HSE06 (Psi4) run on insertion of In(CH3) into the H3Si–SiH3 bond finished: singlet–triplet gap of the inserting species = 181.40 kJ/mol
MP2 (PySCF, basis: jun-cc-pV(Q+d)Z) run on insertion of Al(NH2) into the H3Si–SiH3 bond finished: singlet–triplet gap of the inserting species = 229.58 kJ/mol
ωB97M-V (Psi4, def2-TZVPD, basis: jun-cc-pV(T+d)Z) run on insertion of SiF2 into the H3Si–GeH3 bond finished: singlet–triplet gap of the inserting species = 338.14 kJ/mol
CCSD(T) (Psi4, basis: cc-pV(T+d)Z) run on insertion of BF into the H3C–SiH3 bond finished: singlet–triplet gap of the inserting species = 349.71 kJ/mol
CCSD(T) (Psi4, basis: cc-pV(T+d)Z) run on insertion of InH into the H3Si–SiH3 bond finished: singlet–triplet gap of the inserting species = 191.66 kJ/mol
ωB97M-V (PySCF) run on insertion of GeFCl into the H3C–SiH3 bond finished: singlet–triplet gap of the inserting species = 320.00 kJ/mol
HSE06 (PySCF) run on insertion of SiHCl into the H3Si–SiH3 bond finished: singlet–triplet gap of the inserting species = 121.17 kJ/mol
CCSD(T) (PySCF, basis: cc-pV(T+d)Z) run on insertion of Al(SiH3) into the H3C–SiH3 bond finished: singlet–triplet gap of the inserting species = 138.36 kJ/mol
MP2 (Psi4, basis: jun-cc-pV(Q+d)Z) run on insertion of CHCl into the H3Si–SiH3 bond finished: singlet–triplet gap of the inserting species = 15.35 kJ/mol
HSE06 (Psi4) run on insertion of Ga(CH3) into the H3Si–SiH3 bond finished: singlet–triplet gap of the inserting species = 208.04 kJ/mol